First-principles data

According to transition-state theory on ωB97M-V//r2SCAN+rVV10, the reaction O-H* + Ru(EtCp)2 → O-Ru(EtCp)* + EtCpH (Ru(EtCp)2 = bis(ethylcyclopentadienyl)ruthenium) at a full inhibitor layer of bis(dimethylamino)dimethylsilane (bound by SiMe2(NMe2)2 + H* → SiC4H12N* + C2H7N; 2.1 per nm²), less one molecule per cell, on amorphous SiO2 with 4.1 OH per 100 Å² of surface (1.45 nm² surface unit cell, gas-phase pressure of 10 Pa) (remark: not checked against measurements; one patch of a glass that a learned potential made; the reference layer relaxed to a lower form; the slab has a lower form; with estimated vibrations) has a log10[k_des(product) (s⁻¹)] at 250 °C of 7.3 and a log10 γ (γ = reaction probability per collision) at 250 °C of -21.0. At the transition-state theory on rev-vdW-DF2//r2SCAN+rVV10 level, RuO4 adsorbed on a full inhibitor layer of 1-hexyne (bound by BuCCH → C6H9* + ½ H2; 6.3 per nm²), less one molecule per cell, on bare (0001) face of ruthenium (1.57 nm² surface unit cell, gas-phase pressure of 10 Pa) (remark: not checked against measurements; it binds more strongly between the inhibitors; the adsorbed precursor is ionized, so this holds only at about one per cell; with estimated vibrations) shows a log10(θ) at adsorption-desorption equilibrium for the intact molecule, 250 °C, reactions ignored of -5.5. According to r2SCAN+rVV10, the reaction HfCp(OMe)3 → C8H13HfO3* + H* (by C-H scission; HfCp(OMe)3 = (cyclopentadienyl)trimethoxohafnium) at a full inhibitor layer of aniline (bound by aniline → C6H6N* + ½ H2; 2.7 per nm²) on bare W(110) (1.48 nm² cell) (remark: not checked against measurements) has an apparent barrier (transition state vs. separated reactants) of 0.22 eV, a ΔE‡ (from the adsorbed state) of 1.14 eV, a ΔE‡ shift of the TS level by the inhibitor (inhibited − uninhibited, best site on each) of 3.52 eV and an E(adsorbed products) − E(separated reactants) of -1.15 eV. At the transition-state theory on rev-vdW-DF2//r2SCAN+rVV10 level, the reaction F* + MoOCl4 → Cl* + MoOFCl3 on amorphous HfO2 bearing 6.7 fluorine atoms per square nanometer (1.19 nm² surface unit cell, gas-phase pressure of 10 Pa) (remark: this method missed its lab check on sticking probabilities; one patch of a glass that a learned potential made; the slab has a lower form; with estimated vibrations) shows an Arrhenius activation energy E_a with the adsorbed state as initial state, T = 250 °C of 1.06 eV, a log k (base 10, k in s⁻¹) for the surface reaction from the adsorbed state at 250 °C of 2.6, a decadic logarithm of the reverse reaction rate constant, k in s⁻¹, at 250 °C of 4.9 and a log10 γ (γ = reaction probability per collision) at 250 °C of -3.7. At the RPBE//r2SCAN+rVV10 level, a full inhibitor layer of acetone (bound by acetone → C3H5O* + ½ H2) on clean TiN(100) (supercell area 1.78 nm², surface density 3.4 molecules per nm²) (remark: r2SCAN+rVV10 missed its lab check on layers' densities and losses) shows a layer-averaged reaction energy per molecule of -0.07 eV. According to r2SCAN+rVV10, the reaction Co(iPr-amd)2 → C16H33CoN4* + H* (by C-H scission; Co(iPr-amd)2 = bis(N,N'-diisopropylacetamidinato)cobalt) on bare Cu(111) (1.48 nm² cell) has a net Bader charge of the reacting C atom at the TS of 0.54 e and a net Bader charge of the reacting H atom at the TS of -0.24 e.